Calculated properties

Y2H2O2SeS [Pm], in the In2H2O2SeS lattice; PBEsol; static dielectric constant ε0 10.4
BaHOI [P6_3mc], pressure: 1.5 GPa; r2SCAN+D4; static dielectric constant ε0 6.7
scandium indium aluminum nitride (ScInAl2N4) [R-3m]; SOGGA; static dielectric constant ε0 28.0
Mg2CdS2Se [Imm2]; PBEsol; static dielectric constant ε0 7.8
K2HOCl [P2_1/m], -1% strain applied along the [001] axis; r2SCAN; static dielectric constant ε0 5.8
ScAg2BO4 [I-4], [100]–[001] shear strain: +2.4%; r2SCAN; static dielectric constant ε0 10.5
AgPN2 [I-42d]; GAM; static dielectric constant ε0 12.0
lutetium aluminum gallium nitride (Lu2AlGaN4) [C2/m]; r2SCAN; static dielectric constant ε0 37.7
sodium scandium bismuth oxide (NaScBi2O6) [R3], (0001) biaxial strain, ε = +1.5%; r2SCAN (remark: doubtful); static dielectric constant ε0 23.8
rubidium scandium oxide (RbScO2) [P6_3/mmc], +1% strain applied along the [1-100] axis; r2SCAN; static dielectric constant ε0 17.3
CaRaBaSeO6 [F-43m]; r2SCAN+D3(BJ); static dielectric constant ε0 14.6
CdB2O4 [Cccm], +1.6% uniaxial strain along [100], other dimensions held; PBEsol; static dielectric constant ε0 11.7
calcium telluride [P6_3/mmc], 1.5 GPa, wurtzite starting geometry; PBEsol; static dielectric constant ε0 8.1
dipotassium tellurate [I-42m]; r2SCAN+D3(BJ)-ATM; static dielectric constant ε0 4.0
beryllium zinc sulfide (BeZn3S4) [P-43m]; PBEsol; static dielectric constant ε0 8.6
NbRbCs2Se3Te [Cm]; r2SCAN; static dielectric constant ε0 7.8